{"compound": "MgSnO2", "space_group": "P4mm", "system": "6 GPa", "method": "PBEsol+D3", "hole effective mass (harmonic mean over directions) [m₀]": 0.467}
{"compound": "ZrSi3O8", "space_group": "C2/m", "method": "DFT (PBE)", "hole effective mass (harmonic mean over directions) [m₀]": 1.620}
{"compound": "Zn3SSe2", "space_group": "Cmc21", "system": "-4.5% biaxial strain in the (100) plane, other dimensions held", "method": "DFT (PBEsol)", "hole effective mass (harmonic mean over directions) [m₀]": 0.375, "strain energy [meV per atom]": 49.73, "direction-averaged in-plane stress σ_ip (positive for tension) [GPa]": -8.585}
{"compound": "Ge4Se3S", "space_group": "Cmc2_1", "method": "DFT-LDA", "hole effective mass (harmonic mean over directions) [m₀]": 0.311, "total energy with respect to the Pm-ordered phase [meV per atom]": -0.292}
{"compound": "CsH2SbO4", "space_group": "P2_1", "system": "-2.25% (001) biaxial strain, out-of-plane dimension fixed", "method": "revPBE", "remark": "doubtful", "hole effective mass (harmonic mean over directions) [m₀]": 8.551}
{"compound": "thortveitite-type In2Ge2O7", "method": "DFT (PBE)", "hole effective mass (harmonic mean over directions) [m₀]": 1.153}
{"compound": "BaSc2TiO6", "space_group": "R32", "method": "rSCAN", "remark": "doubtful", "hole effective mass (harmonic mean over directions) [m₀]": 1.651}
{"compound": "Ba2CaWO6", "space_group": "I4/m", "method": "DFT-LDA", "remark": "doubtful", "hole effective mass (harmonic mean over directions) [m₀]": 5.815}
{"compound": "BeZnSeTe", "space_group": "P3m1", "method": "mBJ", "hole effective mass (harmonic mean over directions) [m₀]": 0.383}
{"compound": "MgMnF4", "space_group": "P4/mmm", "method": "DFT (PBE)", "remark": "doubtful", "hole effective mass (harmonic mean over directions) [m₀]": 5.332}
{"compound": "SnHfO4", "space_group": "P-42_1m", "system": "ε_[110] = +3%, uniaxial", "method": "DFT (PBEsol)", "hole effective mass (harmonic mean over directions) [m₀]": 1.732, "strain energy [meV per atom]": 11.34, "σ_uniaxial (tensile > 0) [GPa]": 9.966}
{"compound": "HfSn3S8", "space_group": "C2/m", "system": "+1.5% (100) biaxial strain, out-of-plane dimension fixed", "method": "r²SCAN+D3(BJ)", "hole effective mass (harmonic mean over directions) [m₀]": 0.768, "strain energy [meV per atom]": 5.048, "direction-averaged in-plane stress σ_ip (positive for tension) [GPa]": 2.384}
{"compound": "Li2TaNbO6", "space_group": "C2", "system": "uniaxially strained by +3.6% along [010], zero transverse strain", "method": "DFT (PBEsol)", "hole effective mass (harmonic mean over directions) [m₀]": 1.536, "strain energy [meV per atom]": 9.417, "σ_uniaxial (tensile > 0) [GPa]": 7.488}
{"compound": "GeSc4Te7", "space_group": "P-3m1", "method": "r²SCAN+rVV10", "hole effective mass (harmonic mean over directions) [m₀]": 0.444, "Hill-averaged shear modulus G_H [GPa]": 20.49, "aggregate Young's modulus Y (VRH) [GPa]": 50.67, "C11 [GPa]": 79.13, "C12 [GPa]": 19.52}
{"compound": "LiMnPO4", "space_group": "Pnma", "method": "DFT (PBE)", "hole effective mass (harmonic mean over directions) [m₀]": 2.907, "largest single-site spin moment (m_max) [μ_B]": 4.527, "experiment": "ordered moment = 5.2 μB (olivine, for Mn, neutron diffraction)"}
{"compound": "ZrSO5", "space_group": "Pnma", "method": "DFT (PBE)", "remark": "doubtful", "hole effective mass (harmonic mean over directions) [m₀]": 1.742}
{"compound": "HfZr2TiO8", "space_group": "I-4", "system": "ε_[001] = +2%, uniaxial", "method": "DFT (PBEsol)", "hole effective mass (harmonic mean over directions) [m₀]": 1.571, "strain energy [meV per atom]": 3.413, "σ_uniaxial (tensile > 0) [GPa]": 5.271}
{"compound": "MgO", "space_group": "Fm-3m", "system": "+2% biaxial strain in the (001) plane", "method": "DFT (PBE)", "hole effective mass (harmonic mean over directions) [m₀]": 0.832, "strain energy [meV per atom]": 6.549, "direction-averaged in-plane stress σ_ip (positive for tension) [GPa]": 5.241}
{"compound": "SnSi2O6", "space_group": "C2", "system": "at the lattice parameters of GeSi2O6", "method": "rev-vdW-DF2", "hole effective mass (harmonic mean over directions) [m₀]": 2.617}
{"compound": "TaNO", "space_group": "C2/m", "method": "SCAN", "remark": "doubtful", "hole effective mass (harmonic mean over directions) [m₀]": 1.115}
{"compound": "Pb2SnTiS6", "space_group": "Amm2", "method": "DFT (PBE)", "remark": "doubtful", "hole effective mass (harmonic mean over directions) [m₀]": 1.488}
{"compound": "Li2TeO3", "space_group": "Cc", "system": "under biaxial strain of -1% in the (100) plane", "method": "DFT (PBE)", "remark": "doubtful", "hole effective mass (harmonic mean over directions) [m₀]": 1.918}
{"compound": "ScAsO4", "space_group": "I-4", "method": "r2SCAN meta-GGA", "remark": "doubtful", "hole effective mass (harmonic mean over directions) [m₀]": 3.418}
{"compound": "In2Ga4P5As", "space_group": "Cm", "system": "ε_[100] = -1.2%, uniaxial", "method": "DFT (PBEsol)", "hole effective mass (harmonic mean over directions) [m₀]": 0.199, "strain energy [meV per atom]": 1.228, "σ_uniaxial (tensile > 0) [GPa]": -1.382}
{"compound": "Sc2O3", "space_group": "C2/m", "system": "uniaxially strained by -3.6% along [001], zero transverse strain", "method": "DFT (PBEsol)", "hole effective mass (harmonic mean over directions) [m₀]": 2.236, "strain energy [meV per atom]": 14.16, "σ_uniaxial (tensile > 0) [GPa]": -10.46}
{"compound": "trigonal Se", "system": "ε_[11-20] = -0.75%, uniaxial", "method": "revPBE+D3", "hole effective mass (harmonic mean over directions) [m₀]": 0.306, "strain energy [meV per atom]": 0.055, "σ_uniaxial (tensile > 0) [GPa]": -0.124, "experiment": "unstrained Se (trigonal, P3121): hole mass = 1.4 m_e (density-of-states)"}
{"compound": "S", "space_group": "P3_221", "system": "under biaxial strain of +1.5% in the (0001) plane", "method": "PBEsol+D3", "remark": "doubtful", "hole effective mass (harmonic mean over directions) [m₀]": 1.469}
{"compound": "InGaSe2", "system": "free-standing 2D crystal, at the lattice parameters of InGaS2", "method": "r2SCAN meta-GGA", "hole effective mass (harmonic mean over directions) [m₀]": 0.293}
{"compound": "Ca3ZnF8", "space_group": "Cmmm", "method": "DFT (PBE)", "remark": "doubtful", "hole effective mass (harmonic mean over directions) [m₀]": 5.140}
{"compound": "V3O2F4", "space_group": "Pmn2_1", "method": "RPBE", "remark": "doubtful: the gap is so narrow that the bands may be inverted", "hole effective mass (harmonic mean over directions) [m₀]": 4.200}
{"compound": "GeZrO4", "space_group": "P-4m2", "method": "DFT (PBE)", "remark": "doubtful", "hole effective mass (harmonic mean over directions) [m₀]": 1.628}
{"compound": "GaAl5P3As3", "space_group": "P3m1", "method": "r2SCAN meta-GGA", "hole effective mass (harmonic mean over directions) [m₀]": 0.324}